{"compound": "La₆Nd₂O₁₀NF", "space_group": "P2/m", "system": "spin-paired calculation", "method": "r²SCAN", "formation energy per atom [eV per atom]": -3.50}
{"compound": "Ru₈PdPt", "space_group": "R3m", "method": "HSE06+D3", "formation energy per atom [eV per atom]": 0.02}
{"compound": "Yb2TaN3", "space_group": "C2/c", "method": "r²SCAN", "formation energy per atom [eV per atom]": -1.47}
{"compound": "CsPd5AlS2", "space_group": "P4/mmm", "method": "r²SCAN", "formation energy per atom [eV per atom]": -0.72}
{"compound": "Hg₃(BF₄)AsTe", "space_group": "P3m1", "method": "r²SCAN+rVV10", "formation energy per atom [eV per atom]": -1.63}
{"compound": "LaPrNi₈Ru₂", "space_group": "Pmm2", "method": "r²SCAN", "formation energy per atom [eV per atom]": -0.10}
{"compound": "Mn₃N", "space_group": "I4/mmm", "method": "r²SCAN", "formation energy per atom [eV per atom]": -0.33, "measured": "Mn3N (phase not stated): formation enthalpy -31.2 kcal/mol (298 K)"}
{"compound": "Ag₂SiO₃", "space_group": "C2/c", "method": "r²SCAN", "formation energy per atom [eV per atom]": -1.57}
{"compound": "Co₃PdPt₂", "space_group": "P4/mmm", "method": "r²SCAN", "formation energy per atom [eV per atom]": -0.07}
{"compound": "HfTi₂O₆", "space_group": "Pbcn", "method": "HSE06", "formation energy per atom [eV per atom]": -3.33}
{"compound": "Lu₅Sc₂NbSn₁₆", "space_group": "P1̄", "method": "r²SCAN", "formation energy per atom [eV per atom]": -0.42}
{"compound": "Rb₅H₄", "space_group": "P3̄m1", "method": "r²SCAN+rVV10", "formation energy per atom [eV per atom]": -0.20}
{"compound": "ScIrV₂O₈", "space_group": "Pnnm", "method": "r²SCAN+U", "formation energy per atom [eV per atom]": -2.37}
{"compound": "Ga₁₆Al₁₅Ge₂As₃₁", "space_group": "R3m", "method": "r²SCANh", "formation energy per atom [eV per atom]": -0.53}
{"compound": "Ni₄Ga₂Ge₅", "space_group": "R3̄m", "method": "PBEsol", "formation energy per atom [eV per atom]": -0.27}
{"compound": "Sc₂CoGa", "space_group": "Fm3̄m", "method": "r²SCAN", "formation energy per atom [eV per atom]": -0.51}